Task: estimate the HSE06-D3(BJ)//r2SCAN+rVV10 with a CCSD(T) cluster correction result for the etch step (*Si)(*SiF)2SiF + HF(g) → (*Si)(*SiF)SiF2 + *SiHF (HF breaking the Si-Si chain bond) on Si(110) surface with each topmost Si atom bonded to one F atom (1.25 nm² supercell) (remark: r2SCAN+rVV10 missed its lab check on barriers).
Answer: activation energy from the adsorbed state 2.30 eV, transition-state energy relative to the separated reactants 2.12 eV, backward activation energy E_a,b 2.36 eV and overall activation energy (maximum energy increase from any state to any subsequent state) 2.30 eV

Task: estimate the r2SCAN+rVV10 result for the etch step *Zr + *OH + HF(g) + HF(g) → *Zr-F + HF(g) + H2O(g) (HF turning OH into H2O, with a second HF as the proton's relay) on OH-covered m-ZrO2(-111) with 4.5 nm⁻² bridge-bonded OH (surface unit cell of 1.33 nm²) (remark: not checked against measurements; no saddle was found; the barrier from the intact adsorbed state is unknown).
Answer: activation energy from the initial state 0.00 eV and highest overall barrier between any state and a later state, with the desorption step counted 1.99 eV

Q: What does r2SCAN+rVV10 give for the reaction N-Hf(NH2)(NEtMe)2* + NH3 → N-Hf(NH2)2(NEtMe)* + HNEtMe (co-reactant's ligand exchange; following N-H* + Hf(NEtMe)4 → N-Hf(NEtMe)3* + HNEtMe and then N-Hf(NEtMe)3* + NH3 → N-Hf(NH2)(NEtMe)2* + HNEtMe; the grafted Hf is bonded to one NH and one NH2 of the surface) on beta-Si3N4 (0001) surface, 6.0 NH2/nm² + 6.0 NH/nm² (surface cell area 1.50 nm²) (remark: this method missed its lab check on barriers)?
A: The activation energy from the adsorbed state is 0.87 eV, the transition-state energy relative to the separated reactants is 0.27 eV, the reverse barrier from the adsorbed products is 0.41 eV and the energetic span δE, max(E_j − E_i) with state j after state i, desorption included is 1.04 eV.

Task: estimate the r2SCAN+rVV10 result for the reaction O-SiMe2(NMe2)* + NH2 → O-SiMe(NMe2)(CH2)* + NH3 (hydrogen abstraction by a radical; following O-H* + SiMe2(NMe2)2 → O-SiMe2(NMe2)* + HNMe2; the grafted Si is bonded to one O of the surface) on hydroxylated (101) surface of α-cristobalite SiO2, 4.9 OH nm⁻², all single silanols (surface cell area 1.63 nm²) (remark: not checked against measurements; depends on whether the radical takes a hydrogen bond).
Answer: activation energy from the adsorbed state 0.36 eV, transition-state energy relative to the separated reactants 0.15 eV and reverse barrier from the adsorbed products 0.57 eV

Q: What does r2SCAN+rVV10 give for the reaction Ge-H* + Ge2H6 → Ge-GeH3* + GeH4 on 2×1 reconstruction of the Si0.5Ge0.5 (100) surface terminated with one hydrogen per dimerized atom (1.22 nm² surface unit cell) (remark: this method missed its lab check on barriers; one random arrangement of the alloy)?
A: The activation barrier from the adsorbed state is 2.28 eV and the transition-state energy relative to the separated reactants is 1.92 eV.

Q: What does r2SCAN+rVV10 give for the reaction [C5H7O2]* + Mo(NtBu)2(NMe2)2 → NMe2* + [C5H7O2]Mo(NtBu)2(NMe2) (Mo(NtBu)2(NMe2)2 = bis(tert-butylimido)bis(dimethylamido)molybdenum) at a full inhibitor layer of acetylacetone (enol) (bound by Hacac + OH* → C5H7O2* + H2O; 3.6 per nm²) on a-Al2O3 (7.2 OH/nm²) (1.11 nm² surface unit cell) (remark: not checked against measurements; a lower path may exist; crowded by its periodic images; from a constrained structure, not a true saddle; one patch of a glass that a learned potential made; the slab has a lower form)?
A: The activation barrier from the adsorbed state is 6.13 eV.

Task: estimate the rev-vdW-DF2//r2SCAN+rVV10 result for the ligand transfer F* + SiHCl(CH3)2 → Cl* + SiHF(CH3)2, which hands Cl to a top Y atom (originally bonded to 8 F) on YF3(010) (1.66 nm² cell) (remark: r2SCAN+rVV10 missed its lab check on barriers).
Answer: activation energy from the adsorbed state 0.77 eV, transition-state energy relative to the separated reactants 0.28 eV, reverse barrier from the adsorbed products 1.08 eV and highest overall barrier between any state and a later state, with the desorption step counted 0.77 eV

Q: What does optB88-vdW//r2SCAN+rVV10 give for the reaction [C4H9O3P]H* + Hf(NMe2)4 → [C4H9O3P]Hf(NMe2)3* + HNMe2 (Hf(NMe2)4 = tetrakis(dimethylamido)hafnium) at a full inhibitor layer of butylphosphonic acid (bound by BuPO3H2 → PC4H10O3* + ½ H2; 5.6 per nm²) on bare (100) face of TiN (1.78 nm² surface unit cell) (remark: not checked against measurements; from a constrained structure, not a true saddle; its electronic state is in doubt)?
A: The activation barrier from the adsorbed state is 6.95 eV.

Task: estimate the optB88-vdW//r2SCAN+rVV10 result for the reaction Mo(PhEt)2 → C16H19Mo* + H* (by C-H scission; Mo(PhEt)2 = bis(ethylbenzene)molybdenum) on bare Ru(0001) (1.01 nm² cell) (remark: r2SCAN+rVV10 missed its lab check on barriers; crowded by its periodic images; the adsorbed molecule has a nearly broken bond).
Answer: activation barrier from the adsorbed state 0.20 eV

Task: estimate the HSE06-D3(BJ)//r2SCAN+rVV10 result for the reaction NH2* + BuSH → SBu* + NH3 (BuSH = butanethiol) on aminated monoclinic HfO2(001), with 3.8 bridging NH2 and 3.8 bridging OH per nm² (1.06 nm² cell) (remark: r2SCAN+rVV10 missed its lab check on barriers; the slab has a lower form).
Answer: activation barrier from the adsorbed state 0.50 eV and transition-state energy relative to the separated reactants -0.46 eV

Task: estimate the ωB97M-V//r2SCAN+rVV10 result for the reaction AsH3(g) → AsH2* + H* (dissociative adsorption; AsH2 goes to the Ga atom and H to the N atom) at two bonded surface atoms (bare Ga and bare N) on unpassivated clean GaN(10-10) surface (surface cell area 1.32 nm²) (remark: r2SCAN+rVV10 missed its lab check on barriers; a higher saddle may lie on the way).
Answer: activation energy from the adsorbed state 0.92 eV, transition-state energy relative to the separated reactants 0.06 eV and ΔE‡_rev 2.67 eV

Task: estimate the r2SCAN+rVV10 result for the reaction GeH4(g) → GeH3* + H* (dissociative adsorption) at two neighbouring top atoms (bare Si and bare Si) on 4H-SiC(0001) that is otherwise covered with H (surface cell area 0.98 nm²) (remark: this method missed its lab check on barriers; a higher saddle may lie on the way; a spin crossing wasn't calculated; no saddle was found).
Answer: activation energy from the start of the reaction path 0.00 eV

Task: estimate the rev-vdW-DF2//r2SCAN+rVV10 result for the reaction SiH3(g) + Cl* → SiH3Cl(g) (abstraction by a radical) at a surface Ge atom on Cl-passivated Ge(111) (surface cell area 1.25 nm²) (remark: r2SCAN+rVV10 missed its lab check on barriers).
Answer: activation energy from the adsorbed state 0.00 eV and transition-state energy relative to the separated reactants -0.15 eV